DFT results

CrNbO4 (I41md), gap: HSE06, wavelength: 193, thickness: 500
functional: an independent-particle absorption spectrum (r²SCAN+U, shifted to HSE06's gap)
calculated height of the onset of absorption above the band gap: 0.23 eV
refractive index at 193 nm: 2.60
birefringence at 193 nm: 0.333

pyrite-type MgTe2, gap: own, wavelength: 1550, thickness: 500
functional: r2SCAN
calculated height of the onset of absorption above the band gap: 0.55 eV
calculated Kane energy of the transition across the least direct gap: 0.00 eV
refractive index at 1550 nm: 2.98
birefringence at 1550 nm: 0.000

TiV2O4 (Fd-3m), gap: HSE06, wavelength: 589, thickness: 30
functional: an independent-particle absorption spectrum (r²SCAN+U, shifted to HSE06's gap)
calculated height of the onset of absorption above the band gap: 0.11 eV
refractive index at 589 nm: 2.99
birefringence at 589 nm: 0.122